{"formula": "Zr2PtPdCu2In2", "sg": "P-4m2", "case": "neutral Zr-on-Pd antisite defect (Zr_Pd), 32-atom supercell, referenced to the pure elements", "xc": "GGA-PBEsol", "formation energy [eV]": 2.84}